First-principles data

[one-shot HSE06 on r2SCAN+rVV10 orbitals and geometries] vacuum-separated HfO₂ (001) slab containing 6 cation layers and constructed from the monoclinic structure (space group P21/c), clean film held at +1.5% biaxial lattice strain (remark: this method missed its lab check; the k-mesh can miss a band edge): ionisation energy (from the bulk band edge, mean of both faces) = 8.41 eV